When an N atom (bonded to 2 C and Hf, and to Si of the surface) of intact adsorbed Hf(NMe2)4 on amorphous Si3N4 with 4.3 F and 4.3 NH per nm² (coverage 0.86 per nm²) is calculated with r²SCAN on r²SCAN+rVV10 geometries (remark: one small patch, and a learned potential made the glass; the surface is metastable, as it has a lower form), the net Bader charge of the nitrogen atom in the ground state is -1.42 e, the final-state Bader charge of N, including the core-hole charge is -1.28 e and the number of electrons gained by the adsorbate on core-hole formation from Bader analysis, which overestimates the charge transfer is 0.16.

When an N atom (in C6H8N, which has no bond to the surface; bonded to 3 H and C; donating 3 H bonds to O) of reacted aniline (turned into C6H8N (with H from the slab, with no bond to the surface)) on GaN(0001), with OH on three in four of the top Ga atoms and H2O on the rest (coverage 0.95 per nm²) is calculated with r²SCAN on r²SCAN+rVV10 geometries (remark: the slab has an unscreened polarization field; the surface is metastable, as it has a lower form; other products may be lower), the net Bader charge of the nitrogen atom in the ground state is -1.33 e, the final-state Bader charge of N, including the core-hole charge is -1.31 e and the number of electrons gained by the adsorbate on core-hole formation from Bader analysis, which overestimates the charge transfer is 0.17.